Computed values

With r2SCAN+rVV10, we obtain for Ba2SnAs2 (#14) a m_e* (DOS) of 1.7 mₑ, a CB effective density of states at 300 K of 5.6e+19 cm^-3, a spacing of the two lowest CBs of 0.05 eV, a m_h of 1.2 mₑ, an effective hole mass for density of states calculations of 1.8 mₑ and a 300 K effective density of valence-band states N_V of 5.9e+19 cm^-3.
With r2SCAN+rVV10, we obtain for Hg3SiS2F6 (#164) a m_e* (DOS) of 0.73 mₑ, a CB effective density of states at 300 K of 1.6e+19 cm^-3, a spacing of the two lowest CBs of 1.59 eV, a m_h of 4.2 mₑ, an effective hole mass for density of states calculations of 11 mₑ and a 300 K effective density of valence-band states N_V of 9.7e+20 cm^-3.
Calculations on Ti3V5O16 (#8) with r2SCAN+U yield a m_e* (DOS) of 6.6 mₑ, a CB effective density of states at 300 K of 4.3e+20 cm^-3, an energy distance to the next-lowest conduction band with the same spin orientation of 0.10 eV, an energy separation to the opposite-spin conduction band minimum of 0.71 eV, a m_h of 7.8 mₑ and an effective hole mass for density of states calculations of 9.7 mₑ.
With DFT-r2SCAN, we obtain for LuBiO4 (#88) a m_e* (DOS) of 0.31 mₑ, a CB effective density of states at 300 K of 4.3e+18 cm^-3, a spacing of the two lowest CBs of 1.72 eV, a m_h of 3.7 mₑ, an effective hole mass for density of states calculations of 8.9 mₑ and a 300 K effective density of valence-band states N_V of 6.7e+20 cm^-3.